DFT results

We ran DFT (LDA) on a bilayer of BiTeBr (Te-Bi-Br from the bottom) in AbC AcB stacking (site order: bottom to top, uppercase = anion) (remark: not checked against measurements) and found that its interlayer separation measured between the facing planes of atoms is 2.931 Å, its electrostatic potential step Δφ across the slab (vacuum above minus below) is -1338.8 mV, its rigid-layer shear (C) mode frequency is 12.7 cm^-1 and its rigid-layer compressional mode frequency is 24.6 cm^-1.
We ran rev-vdW-DF2 on ZrSSe (Se-Zr-S upward) on ZrS₂, AbC AcB stacked heterobilayer (anion positions in capital letters, lowest plane first, strained to remove the lattice mismatch) (remark: not checked against measurements; sensitive to the choice of valence shells) and found that its interlayer separation measured between the facing planes of atoms is 3.033 Å.
We ran DFT (LDA) on the parallel AbC AbbA stacking of a GaSe-prototype InS layer on a SnSe₂ layer (anion positions in capital letters, lowest plane first, strained to remove the lattice mismatch) (remark: not checked against measurements) and found that its interlayer separation measured between the facing planes of atoms is 2.778 Å, its electrostatic potential step Δφ across the slab (vacuum above minus below) is 14.1 mV, its rigid-layer shear (C) mode frequency is 18.0 cm^-1 and its rigid-layer compressional mode frequency is 27.4 cm^-1.
When a parallel bilayer of CdI2-type CaCl2 in AbC AbC stacking (sites lettered from the bottom, anions in capitals) is calculated with rev-vdW-DF2 (remark: not checked against measurements), the interlayer separation measured between the facing planes of atoms is 2.973 Å, the rigid-layer shear (C) mode frequency is 19.3 cm^-1 and the rigid-layer compressional mode frequency is 37.5 cm^-1.
We ran DFT (LDA) on a parallel bilayer of GaSe-type AlS on GaS in AbbA BccB stacking (anion positions in capital letters, lowest plane first, strained to remove the lattice mismatch) (remark: not checked against measurements) and found that its interlayer separation measured between the facing planes of atoms is 3.055 Å, its electrostatic potential step Δφ across the slab (vacuum above minus below) is 30.4 mV, its rigid-layer shear (C) mode frequency is 18.6 cm^-1 and its rigid-layer compressional mode frequency is 34.5 cm^-1.
When a bilayer of PtSSe (S-Pt-Se from the bottom) in AbC BaC stacking (site order: bottom to top, uppercase = anion) is calculated with r2SCAN+rVV10, the interlayer separation measured between the facing planes of atoms is 2.919 Å, the rigid-layer shear (C) mode frequency is 18.6 cm^-1 and the rigid-layer compressional mode frequency is 27.3 cm^-1.
We ran r2SCAN+rVV10 on a parallel bilayer of GaSe-type InS in AbbA BccB stacking (sites lettered from the bottom, anions in capitals) and found that its interlayer separation measured between the facing planes of atoms is 3.006 Å, its rigid-layer shear (C) mode frequency is 15.4 cm^-1 and its rigid-layer compressional mode frequency is 26.7 cm^-1.
We ran DFT (LDA) on a bilayer of WSiGeN4 (N-Si-N-W-N-Ge-N from the bottom) on WSi2N4 in AbBcBbA BaAcAaB stacking (anion positions in capital letters, lowest plane first, strained to remove the lattice mismatch) (remark: not checked against measurements) and found that its interlayer separation measured between the facing planes of atoms is 2.828 Å, its electrostatic potential step Δφ across the slab (vacuum above minus below) is -537.9 mV, its rigid-layer shear (C) mode frequency is 21.9 cm^-1 and its rigid-layer compressional mode frequency is 26.2 cm^-1.